C2H9N4O4P in Cc
functional: HSE06+D3(BJ)
remark: doubtful
m_h* (harmonic average over directions): 4.993 mₑ

AlNaSe2 in I-42d, No. 122, uniaxial strain ∥ [110]: +1.6%, transverse dimensions constant
functional: SCAN+rVV10
m_h* (harmonic average over directions): 0.643 mₑ

AuBaLuS2Te in Cmcm, No. 63
functional: PBEsol
m_h* (harmonic average over directions): 0.455 mₑ

CdClI in P21/m, No. 11
functional: TASK
m_h* (harmonic average over directions): 0.829 mₑ

As2Ca3N2SrZn2 in Pm, No. 6
functional: r²SCAN
m_h* (harmonic average over directions): 0.246 mₑ
median of the optical transition energies: 4.204 eV

Ba2SnTe3 in P-3m1
functional: LDA
remark: doubtful
m_h* (harmonic average over directions): 0.654 mₑ

HgAl4As4Se in R3m
functional: PBEsol
m_h* (harmonic average over directions): 0.238 mₑ

Hf2SSe5Sn in Cm, No. 8
functional: MS-PBEl
m_h* (harmonic average over directions): 0.550 mₑ

HNaSe in Cc, No. 9
functional: r²SCAN
remark: doubtful: it relaxed to a cell whose proportions differ from the given one's by over 8%
m_h* (harmonic average over directions): 1.432 mₑ
median of the optical transition energies: 7.534 eV

CSe2 in P42/mnm, No. 136, at 2 gigapascals
functional: LDA
remark: doubtful
m_h* (harmonic average over directions): 0.664 mₑ

CuGa2PS2 in I-4m2, +3% uniaxial strain along [001]
functional: LDA
m_h* (harmonic average over directions): 0.231 mₑ
strain-induced change in total energy: 4.330 meV atom⁻¹
longitudinal stress in uniaxial tension (+) or compression (−): 2.529 GPa

GaInLi2Se4 in I-42m, No. 121
functional: LDA
m_h* (harmonic average over directions): 0.236 mₑ
isotropic shear modulus μ (Hill approximation): 16.19 GPa
Young's modulus (Voigt–Reuss–Hill average): 40.60 GPa
isotropic Poisson ratio (VRH): 0.254
longitudinal sound velocity v_l (polycrystalline): 3.211 km/s

Lu2MgSe6Si in R-3, No. 148
functional: vdW-DF-cx
m_h* (harmonic average over directions): 0.198 mₑ

La2NaO4Rb in P-6m2, No. 187
functional: PBEsol
remark: doubtful
m_h* (harmonic average over directions): 1.959 mₑ

Sc2S2Te in Immm, +3% biaxial strain in the (001) plane
functional: PBEsol
m_h* (harmonic average over directions): 0.274 mₑ
strain-induced change in total energy: 16.70 meV atom⁻¹
average in-plane normal stress (+ tensile, − compressive): 3.685 GPa

O2S in Aea2, No. 41, under uniaxial strain of -2% in the [010] direction
functional: rev-vdW-DF2
m_h* (harmonic average over directions): 1.907 mₑ
strain-induced change in total energy: 0.557 meV atom⁻¹
longitudinal stress in uniaxial tension (+) or compression (−): -0.329 GPa

Al6As7B in R3m, No. 160, +2.25% equibiaxial strain in (0001), other strain components zero
functional: r²SCAN
m_h* (harmonic average over directions): 0.191 mₑ
strain-induced change in total energy: 12.54 meV atom⁻¹
average in-plane normal stress (+ tensile, − compressive): 3.923 GPa

Li4CdN2 in C2/m, +2.4% biaxial strain in the (0001) plane, other dimensions held
functional: PBEsol
m_h* (harmonic average over directions): 1.158 mₑ
median of the optical transition energies: 3.664 eV
strain-induced change in total energy: 4.585 meV atom⁻¹
average in-plane normal stress (+ tensile, − compressive): 3.100 GPa

beta-Ge3N4 in P63/m, No. 176
functional: AM05
remark: doubtful
m_h* (harmonic average over directions): 5.703 mₑ

C14H12O8S4 in P-1, No. 2, at 3 gigapascals
functional: LDA
m_h* (harmonic average over directions): 2.254 mₑ

MoSe4Te2W2 in P3m1, No. 156, +1.5% equibiaxial strain in (0001), other strain components zero
functional: rev-vdW-DF2
remark: doubtful
m_h* (harmonic average over directions): 1.052 mₑ

PtS4Se2Zr2 in Cm, No. 8
functional: rev-vdW-DF2
m_h* (harmonic average over directions): 0.450 mₑ

AsMgRb in P4/nmm, No. 129, lattice fixed to that of RbMgSb
functional: r²SCAN
remark: doubtful
m_h* (harmonic average over directions): 0.872 mₑ

BrCN in Imm2, No. 44
functional: GLLB-SC
m_h* (harmonic average over directions): 1.745 mₑ

C5H13Cl3N2Cd in P21, No. 4, lattice fixed to that of C5H13Cl3N2Zn
functional: LAK
m_h* (harmonic average over directions): 2.862 mₑ

C4H5ClN2O4 in P21/c, at 3 GPa
functional: HSE06+D3
remark: doubtful
m_h* (harmonic average over directions): 5.532 mₑ

GeHf2O8Zr in Cmmm, No. 65
functional: PBEsol
m_h* (harmonic average over directions): 2.010 mₑ
isotropic shear modulus μ (Hill approximation): 107.2 GPa
Young's modulus (Voigt–Reuss–Hill average): 277.0 GPa
isotropic Poisson ratio (VRH): 0.292
longitudinal sound velocity v_l (polycrystalline): 6.891 km/s

NO3Sr2Ta in Immm, No. 71, at 6 gigapascals
functional: r²SCAN
m_h* (harmonic average over directions): 0.352 mₑ

F2PtSSe5 in P1, No. 1
functional: r²SCAN+rVV10
m_h* (harmonic average over directions): 0.922 mₑ

C7H7NO2S4 in P21/c, No. 14
functional: MGGAC
remark: doubtful
m_h* (harmonic average over directions): 4.717 mₑ

Br4Cl2CsLiTe in C2, No. 5
functional: vdW-DF-cx
remark: doubtful
m_h* (harmonic average over directions): 5.511 mₑ

SSe5Sn2Ti in P3m1, No. 156, lattice fixed to that of HfSn2SSe5
functional: LDA
remark: doubtful: the gap is so narrow that the bands may be inverted
m_h* (harmonic average over directions): 0.832 mₑ